First-principles data

monoclinic TlFeSe2 (C2/m, no. 12) / r2SCAN (remark: not the ground state; doubtful) / DOS within ~0.2 eV of EF 0.615 states/eV per atom
(001) tetragonal YZr2N3 surface (I4/mmm, no. 139), slab thickness = 20.9 Å / optB86b-vdW / DOS within ~0.2 eV of EF 0.242 states/eV per atom
tetragonal NiAl5 (P4/mmm, no. 123) / r2SCAN / DOS within ~0.2 eV of EF 0.359 states/eV per atom
(0001) rhombohedral Nb3C2 surface (R-3c, no. 167), slab thickness = 7.5 Å / r2SCAN / DOS within ~0.2 eV of EF 0.734 states/eV per atom
(001) tetragonal CoNi2Al2 surface (I4/mmm, no. 139), slab thickness = 14.4 Å / r2SCAN / DOS within ~0.2 eV of EF 0.594 states/eV per atom
SrZn2 (P63/mmc), (10-10) surface, 10.0 Å film / r²SCAN+D3(BJ) / DOS within ~0.2 eV of EF 0.579 states/eV per atom
BaSrZnAl (R3m), (11-20) surface, 4.5 Å film / r²SCAN+SOC / DOS within ~0.2 eV of EF 1.015 states/eV per atom
TaCo4Ga3 (I4/mmm) / r²SCAN+rVV10 / DOS within ~0.2 eV of EF 0.284 states/eV per atom / spin polarization around the Fermi energy 15.41 % / max. atomic spin moment ms 0.816 Bohr magnetons
tetragonal NpOSe (P4/nmm, no. 129) / HSE06 (remark: doubtful) / DOS within ~0.2 eV of EF 0.556 states/eV per atom / spin polarization around the Fermi energy 97.69 %
(100) orthorhombic Ni5Al3 surface (Pbam, no. 55), slab thickness = 9.9 Å / r²SCAN+rVV10 / DOS within ~0.2 eV of EF 0.536 states/eV per atom
La2Au (Pnma), (001) surface, 18.8 Å film / PBEsol / DOS within ~0.2 eV of EF 1.106 states/eV per atom
tetragonal TiNbSe (P4/nmm, no. 129), atomically thin sheet, 1 ML / r²SCAN+D3(BJ) / DOS within ~0.2 eV of EF 0.569 states/eV per atom
Cr3B2 (P4/mbm), (101) surface, 7.6 Å film / LDA (remark: doubtful: the cells may be in different spin or electronic states, so their differences needn't come from the stated change) / DOS within ~0.2 eV of EF 0.866 states/eV per atom
monoclinic PtNiGa (C2/m, no. 12) / PBEsol / DOS within ~0.2 eV of EF 0.449 states/eV per atom / modulus of rigidity (Hill average) 69.17 GPa / Young's modulus (Voigt–Reuss–Hill average) 186.9 GPa / Poisson's ratio from the Hill-averaged bulk and shear moduli 0.351 / longitudinal wave speed cL in a polycrystal 4.699 km/s / transverse sound velocity vt of the polycrystalline aggregate 2.250 km/s
tetragonal Mo2Pd3 (I4/mmm, no. 139) / r²SCAN-L / DOS within ~0.2 eV of EF 0.900 states/eV per atom
(010) orthorhombic Ca2PtP surface (Amm2, no. 38), slab thickness = 4.3 Å / r2SCAN / DOS within ~0.2 eV of EF 0.758 states/eV per atom